{"formula": "CoPt₃", "sg": "#221", "xc": "revPBE+D3", "ΔHf [eV atom⁻¹]": -0.05}
{"formula": "covellite CuS", "sg": "#194", "xc": "PBE", "a [Å]": 3.806, "c-axis length [Å]": 16.527, "lab value": "a = 3.78, c = 16.35 Å (covellite)"}
{"formula": "defect chalcopyrite HgGa₂S₄", "xc": "PBE0", "calculated minimum direct band gap [eV]": 3.33, "lab value": "smallest direct gap = 2.84 eV"}
{"formula": "1T-TiSe₂", "xc": "revPBE", "remark": "it relaxed far from the starting structure", "ΔHf [eV atom⁻¹]": -1.09}